Calculated properties

MS-PBEl run on BaTaBiO6 (barium tantalum bismuth oxide) in P312, trigonal finished: volume = 17.2 Å³ per atom